Computed values

Q: What does WC give for AlAuCdO4 in #160 (on the lattice of ZnAuAlO4)?
A: The calculated bandgap is 0.00 eV.

Q: What does DFT-LDA give for arsenic sulfoiodide in #62?
A: The calculated bandgap is 1.23 eV.

Q: What does PBE0 give for B4N3As in #187 (on the lattice of B4N3P)?
A: The calculated bandgap is 1.21 eV.

Q: What does DFT (PBEsol) give for CdFeO2 in P4/mmm (at 1.5 GPa)?
A: The calculated bandgap is 0.00 eV.

Task: estimate the PBE0 result for AlScN2 in #123.
Answer: calculated bandgap 2.57 eV

Task: estimate the PBE+D3(BJ) result for LiNbO3-type zinc metastannate.
Answer: calculated bandgap 1.31 eV
When it is measured, the band gap is 3.4 eV.

Task: estimate the DFT-LDA result for HfGeSi4N8 in #160.
Answer: calculated bandgap 1.46 eV

Task: estimate the optB88-vdW result for Pt2GeSi in #26 (+1.5% biaxial strain in the (001) plane).
Answer: calculated bandgap 0.00 eV

Q: What does HSE06@PBE give for Ge3Si3N8 in #5 (+3.6% uniaxial strain along [100])?
A: The calculated bandgap is 3.91 eV.

Task: estimate the DFT (PBE) result for Ga6As2PSb3 in #157.
Answer: calculated bandgap 0.00 eV

Task: estimate the DFT (PBE) result for SnHfBa4O8 in #12.
Answer: calculated bandgap 3.51 eV

Q: What does AM05 give for AlScLa2O6 in #187?
A: The calculated bandgap is 3.29 eV.